Computed values

* AuCuAl2 (space group P21/m, no. 11), substitutional Pd impurity at the Au site (PdAu), 1 in 8: GGA-PBEsol lattice constant a 6.249 Å, lattice constant b 3.092 Å, lattice constant c 6.314 Å, mean distance from the doped site to its 11 nearest neighbours 2.734 Å, change in volume per atom -0.947 %
* SnSi2CGe2(100) slab (space group Imm2, no. 44), 5.6 Å film: LDA surface energy 1.29 J/m2
* TaNbC2(11-20) slab (space group P-6m2, no. 187), 6.0 Å film: GGA-PBE work function 3.83 eV
* AgAl5(100) slab (space group C2/m, no. 12), 21.0 Å film: r2SCAN+rVV10 work function 4.13 eV
* TiSnS2Se2 (space group P2/m, no. 10), two-dimensional structure, 2 layers: PBE+D3(BJ) mean distance to the nearest neighbour 2.519 Å, height between the outermost atoms 9.126 Å, mean spacing of the layers 5.869 Å
* CoNiGe2 (space group Pmn21), (010) surface, 15.8 Å film: CHGNet 0.3.0 (machine-learned potential) surface energy 1.30 J/m2
* NiSi(100) slab (space group Pmmn, no. 59), 9.0 Å film: GGA-PBE surface energy 1.48 J/m2
* ZrWN2(11-20) slab (space group P-6m2, no. 187), 7.3 Å film: GGA-PBE work function 2.86 eV
* IrPtGeSi(010) slab (space group Pmc21, no. 26), 18.2 Å film: GGA-PBEsol surface energy 2.13 J/m2
* Janus SnSSe (space group P3m1, no. 156), two-dimensional structure, 3 layers: HSE06@PBE (remark: doubtful) ionization potential 6.83 eV
* Ag(111) slab (space group Fm-3m, no. 225), 14.4 Å film: r²SCAN density of states within about 0.2 eV of the Fermi level 0.281 states/eV per atom
* AlB3P4 (space group P-43m, no. 215): vdW-DF-C09 volume 14.1 Å³/atom
* B2 NiAl(110) slab (space group Pm-3m, no. 221), 6.1 Å film: GGA-PBE density of states within about 0.2 eV of the Fermi level 0.555 states/eV per atom
* YbSi(001) slab (space group Cmcm, no. 63), 9.6 Å film: GGA-PBEsol work function 3.53 eV
* MgPbSSe(11-20) slab (space group R3m, no. 160), 4.0 Å film: GGA-PBE mean distance to the nearest neighbour 2.543 Å, distance between the film's outermost nuclei 2.142 Å, shortest distance between two atoms 2.445 Å
* CsCuCl2Br (space group Cmcm), (100) surface, 14.5 Å film: r2SCAN+D3(BJ)-ATM calculated band gap 0.00 eV
* HfTi3N4 (space group P4/mmm, no. 123), neutral vacancy on the N sublattice (VN) (next to 1 Hf and 5 Ti), 32-atom cell: GGA-PBEsol mean outward shift of the defect site's first shell of neighbours 0.069 Å, largest shift of a host atom 0.079 Å
* zincblende SiGe(110) slab, 11.8 Å film, hydrogen-capped: WC electron affinity 3.57 eV
* YRu2Si2 (space group I4/mmm, no. 139), neutral vacancy on the Si sublattice (VSi), 25-atom cell: GGA-PBEsol mean outward shift of the defect site's first shell of neighbours -0.127 Å, largest shift of a host atom 0.134 Å
* LiBeIrCu (space group F-43m), Pt substituting for Cu, 1 in 8: r2SCAN+rVV10 (remark: doubtful: it includes the strain energy of another functional's geometry) substitution energy -0.93 eV
* Cu2InAlO4(10-10) slab (space group P-3m1, no. 164), 10.8 Å film: r2SCAN+rVV10 ionization potential 4.88 eV
* Ni3Sn (space group Pmmn, no. 59): MACE-MPA-0 (machine-learned potential) formation energy -0.17 eV/atom [experiment: Ni3Sn (LT, P63/mmc): formation enthalpy -99.6 kJ/mol (298 K, nominal composition Ni0.74Sn0.26, tin solution calorimetry)]
* Li2RhGa (space group F-43m): GGA-PBE density of states within about 0.2 eV of the Fermi level 0.330 states/eV per atom, mean Fermi velocity 7.808 10⁵ m/s
* PdNiGe (space group Pmn21, no. 31), neutral vacancy on the Pd sublattice (VPd) (site 2 of 2), 24-atom cell, from the pure elements: GGA-PBEsol formation energy 0.94 eV
* GeSi2C2Sn (space group Cm, no. 8), neutral vacancy on the C sublattice (VC) (next to 3 Si and 1 Sn), 36-atom cell: LAK density of states within about 0.4 eV of the Fermi level 0.134 states/eV per atom
* ReO3-type AlF3, neutral native F interstitial (F_i), 32-atom cell, F-rich: GGA-PBE (remark: doubtful: it includes the strain energy of another functional's geometry) formation energy 1.70 eV
* GeSi2 (space group P3m1), neutral Ge vacancy (site 3 of 4), 48-atom cell: LAK calculated widest gap near the Fermi level 0.376 eV, calculated gap between filled and empty levels 0.000 eV
* Sc2Al3In3O12 (space group R3, no. 146): GGA-PBEsol volume 10.7 Å³/atom
* Na3LiF4 (space group Pm-3m, no. 221): r2SCAN+rVV10 volume 11.1 Å³/atom
* α-Si3N4 (space group P31c), O substituting for N (site 1 of 4), 1 in 16: GGA-PBEsol substitution energy 0.86 eV
* InGaSb2 (space group Cm, no. 8), neutral vacancy on the Ga sublattice (VGa), 36-atom cell, from the pure elements: GGA-PBE (remark: doubtful: it includes the strain energy of another functional's geometry) formation energy 0.20 eV
* SbTe2I (space group Pmma, no. 51), neutral vacancy on the Sb sublattice (VSb), 32-atom cell: r2SCAN+D3(BJ) density of states within about 0.4 eV of the Fermi level 0.407 states/eV per atom